Computed values

## Zn3Te2O (space group Cmc21, No. 36)
r²SCAN-L results
hole conductivity effective mass (directional harmonic mean): 0.595 m0

## InGaAlAs3 (space group Cm, No. 8)
EV93 results
hole conductivity effective mass (directional harmonic mean): 0.178 m0

## Mg4HgZnTe6 (space group P3m1, No. 156)
DFT-PBEsol results
hole conductivity effective mass (directional harmonic mean): 0.233 m0
VRH shear modulus G: 12.49 GPa
E_VRH: 33.82 GPa
C11: 56.18 GPa
C12: 31.49 GPa

## GaSc3AlN5 (space group P1, No. 1)
DFT-PBEsol results
remark: doubtful
hole conductivity effective mass (directional harmonic mean): 3.321 m0

## Sr2La2Ag2SeS5 (space group Cm, No. 8)
PBEsol+D3(BJ) results
hole conductivity effective mass (directional harmonic mean): 0.506 m0

## Zr3Mn3Co3SiGe2 (space group Imm2, No. 44)
HISS results
hole conductivity effective mass (directional harmonic mean): 0.369 m0
energy of mixing ΔE_mix (reference states: ZrMnCoGe and ZrMnCoSi, both in space group F-43m): 0.156 meV atom⁻¹

## Cd2Zn3S3Se2 (space group Imm2, No. 44)
r²SCAN+D3(BJ)-ATM results
hole conductivity effective mass (directional harmonic mean): 0.381 m0

## Tl2Ga3P3S3 (space group Pm, No. 6)
DFT-r2SCAN results
hole conductivity effective mass (directional harmonic mean): 1.116 m0

## Y2Si2CN6 (space group Immm, No. 71)
DFT-PBEsol results
remark: doubtful
hole conductivity effective mass (directional harmonic mean): 0.701 m0

## Rb2SBr4 (space group I4/mmm, No. 139)
DFT-r2SCAN results
remark: doubtful
hole conductivity effective mass (directional harmonic mean): 6.654 m0

## HfPt2S4Se2 (space group P-3m1, No. 164)
r²SCAN+rVV10 results
hole conductivity effective mass (directional harmonic mean): 1.176 m0

## BaSrPH (space group P63mc, No. 186)
DFT-PBEsol results
remark: doubtful
hole conductivity effective mass (directional harmonic mean): 1.526 m0

## Rb2K2Sr3CaSb4 (space group Fmm2, No. 42)
DFT-PBEsol results
hole conductivity effective mass (directional harmonic mean): 0.914 m0
VRH shear modulus G: 7.27 GPa
E_VRH: 18.95 GPa
highest Γ-point phonon frequency of the simulation cell: 184.3 1/cm
energy of mixing ΔE_mix (reference states: RbKCa2Sb2 and RbKSr2Sb2, both in space group P4mm): 2.446 meV atom⁻¹
ν_VRH: 0.303

## CaSc2TiO6 (space group R-3)
BLYP results
remark: doubtful
hole conductivity effective mass (directional harmonic mean): 1.204 m0

## In2Al3PAs4 (space group I-4m2, No. 119)
DFT-r2SCAN results
hole conductivity effective mass (directional harmonic mean): 0.218 m0

## K2AgF3 (space group Immm, No. 71)
DFT-r2SCAN results
remark: doubtful
hole conductivity effective mass (directional harmonic mean): 2.252 m0